{"formula": "overall reaction 2 Ni(PF3)4(g) + 4 SiHCl3(g) → Ni2Si(s) + 3 SiCl4(g) + 8 PF3(g) + 2 H2(g)", "xc": "r2SCAN+rVV10//rev-vdW-DF2", "remark": "this method missed its lab check, putting depositions too far uphill", "ΔE_elec of reaction [eV]": 3.68, "free energy change of the reaction at 200 °C, 1 bar of each gas [eV]": -1.75, "free energy change of the reaction at 300 °C, 1 bar of each gas [eV]": -2.76, "free energy change of the reaction at 400 °C, 1 bar of each gas [eV]": -3.74}